Calculated properties

| Formula | System | Method | Remark | Result |
|---|---|---|---|---|
| α-cristobalite SiO2(101) surface with 4.9 single silanols/nm² | etch step (*O)3Si(NH2) + HF(g) → (*O)2SiF(NH2) + *OH (HF breaking the Si-O back bond), periodic slab with a lateral area of 1.63 nm² | r2SCAN+rVV10 | - | ZPE correction to the activation energy from the adsorbed state -0.03 eV; ZPE(TS) − ZPE(separated reactants) 0.04 eV; zero-point energy term in the adsorption energy of the pre-reaction complex 0.07 eV; change in zero-point energy from the separated reactants to the product 0.12 eV |
| gas-phase dissociative ionization e⁻ + MoO2(NMe2) → MoO2 + NMe2⁺ + 2 e⁻ | - | ωB97M-V//ωB97X-D3(BJ) | not checked against measurements; a ground state's spin is unsure; the ion is taken intact, though it has a lower isomer | thermochemical threshold at 0 K 12.64 eV |